Calculated properties

[r2SCAN+U] tetragonal Al₂VO₄ (P4₁22): magnetic moment = 0.00 μB per atom